Computed values

Formula, Case, Functional, Largest lasting moment of a d shell in the paramagnet [μB], Largest instantaneous moment of a d shell [μB]
Heusler FeCo2Ga, "point defect Ge_Fe, on 1 of 8 sublattice sites", PBEsol+DMFT, 2.607, 2.804